At the r²SCAN-D4//ωB97X-D3(BJ) level, gaseous MoO2 (name: molybdenum dioxide) shows an adiabatic ionization potential of 8.65 eV.